Computed values

rev-vdW-DF2//r2SCAN+rVV10 run on XeF₂ on GaN(0001) where each top Ga atom carries either OH (three in four) or H₂O (one in four), coverage 0.95 per nm², reacted: split into Xe (unbound) and 2 × F (on Ga), 2 Xe-F bonds opened (remark: not checked against measurements; the slab has an unscreened polarization field; the surface is metastable, as it has a lower form; other products may be lower) finished: reactive chemisorption energy, gas-phase reference (negative = exothermic) = -0.56 eV
RPBE-D3//r2SCAN+rVV10 run on GeH₄ on fluorinated r-TiO₂(110) with terminal and bridging F densities of 5.2 and 5.2 nm⁻², coverage 0.87 per nm², reacted: split into GeH2F2 (with F2 from the surface, unbound) and H2 (unbound), 2 Ge-H bonds opened and 1 H-H bond formed (remark: not checked against measurements; electrons probably enter the slab's conduction band, so it's sensitive to the cell and method; depends on the slab's thickness; the surface is metastable, as it has a lower form; other products may be lower) finished: reactive chemisorption energy, gas-phase reference (negative = exothermic) = -1.13 eV
rev-vdW-DF2//r2SCAN+rVV10 run on SiH2I2 adsorbed on bare β-Si3N4(0001), coverage 0.67 per nm², reacted: split into SiH2I (on N and Si) and I (on Si), 1 I-Si bond opened (remark: not checked against measurements; the surface is metastable, as it has a lower form; other products may be lower) finished: reactive chemisorption energy, gas-phase reference (negative = exothermic) = -3.57 eV
rev-vdW-DF2//r2SCAN+rVV10 run on acetic acid adsorbed on AlN(10-10), with one NH2 on each top Al and one H on each top N, coverage 1.08 per nm², reacted: split into C2H3O2 (unbound) and H (on N), 1 O-H bond opened (remark: not checked against measurements; other products may be lower) finished: reactive chemisorption energy, gas-phase reference (negative = exothermic) = -1.13 eV